Computed values

[GGA-PBEsol] CaRuAl₂ (P4/mmm, no. 123), on the lattice of CaRuGa2: density of states within about 0.2 eV of the Fermi energy = 0.365 states/eV per atom, average band velocity magnitude at E_F = 4.516 10⁵ m/s, direction-averaged Drude plasma frequency = 3.882 eV, intraband plasma frequency ω_p (E ∥ ab) = 4.103 eV, unscreened plasma frequency along c = 3.395 eV, orientationally averaged ρλ figure of merit = 17.33 10⁻¹⁶ Ω m²
[DFT-LDA] delafossite PtCoO₂, at 15 GPa: density of states within about 0.2 eV of the Fermi energy = 0.156 states/eV per atom, average band velocity magnitude at E_F = 6.629 10⁵ m/s
[MGGAC] FeB-type TiSi (Pnma), +1% biaxial strain in the (001) plane: density of states within about 0.2 eV of the Fermi energy = 0.264 states/eV per atom
[r2SCAN meta-GGA] NbW₂Mo₃ (Amm2, no. 38): density of states within about 0.2 eV of the Fermi energy = 0.448 states/eV per atom, direction-averaged Drude plasma frequency = 7.375 eV, orientationally averaged ρλ figure of merit = 8.266 10⁻¹⁶ Ω m²
[GGA-PBEsol] Nb₂MnVPt₄ (Cmmm, no. 65): density of states within about 0.2 eV of the Fermi energy = 0.668 states/eV per atom, spin polarisation near the Fermi level = 11.37 %, arithmetic mean of the Voigt and Reuss shear moduli = 129.2 GPa, E_Hill = 330.5 GPa, maximum spin magnetic moment on a single atom = 2.794 μB, Voigt-Reuss-Hill Poisson ratio ν_VRH = 0.279
[PBEsol+SOC] SrLaFe (Cmcm, no. 63): density of states within about 0.2 eV of the Fermi energy = 1.190 states/eV per atom, maximum spin magnetic moment on a single atom = 1.125 μB, maximum absolute local orbital moment = 0.042 μB
[rev-vdW-DF2] Mg₆Zn₂N (Fm3̄m, no. 225): density of states within about 0.2 eV of the Fermi energy = 0.332 states/eV per atom
[HSE06 hybrid DFT] La₂NiZn (Amm2, no. 38): density of states within about 0.2 eV of the Fermi energy = 0.694 states/eV per atom, average band velocity magnitude at E_F = 2.471 10⁵ m/s
[SCAN] CsCl-type RhIn (Pm-3m), +0.8% biaxial strain in the (110) plane: density of states within about 0.2 eV of the Fermi energy = 0.568 states/eV per atom, average band velocity magnitude at E_F = 4.142 10⁵ m/s, energy relative to the unstrained structure = 0.871 meV/atom, mean in-plane stress σ_∥ (positive = tensile) = 1.794 GPa
[GGA-PBEsol] AlTe (Fm3̄m, no. 225): density of states within about 0.2 eV of the Fermi energy = 0.437 states/eV per atom, average band velocity magnitude at E_F = 10.01 10⁵ m/s
[r2SCAN meta-GGA] VB4 (Immm): density of states within about 0.2 eV of the Fermi energy = 0.315 states/eV per atom
[HSE06 hybrid DFT] Mg₂In (P6̄2m, no. 189) (remark: doubtful): density of states within about 0.2 eV of the Fermi energy = 0.268 states/eV per atom
[r2SCAN meta-GGA] CuPd₂ (I4/mmm, no. 139): density of states within about 0.2 eV of the Fermi energy = 1.122 states/eV per atom, average band velocity magnitude at E_F = 3.257 10⁵ m/s, arithmetic mean of the Voigt and Reuss shear moduli = 55.86 GPa, E_Hill = 151.7 GPa, second-order elastic constant C11 = 268.2 GPa, second-order elastic constant C12 = 113.1 GPa
[MS-B86bl] NbFePt₂ (P4/mmm, no. 123): density of states within about 0.2 eV of the Fermi energy = 0.592 states/eV per atom, average band velocity magnitude at E_F = 2.893 10⁵ m/s, spin polarisation near the Fermi level = 8.15 %, maximum spin magnetic moment on a single atom = 1.927 μB
[r2SCAN meta-GGA] MoV₂B₆ (P6/mmm, no. 191): density of states within about 0.2 eV of the Fermi energy = 0.369 states/eV per atom
[GW (G0W0@PBEsol)] Hf2S (P63/mmc), -1.5% biaxial strain in the (0001) plane (remark: doubtful): density of states within about 0.2 eV of the Fermi energy = 0.436 states/eV per atom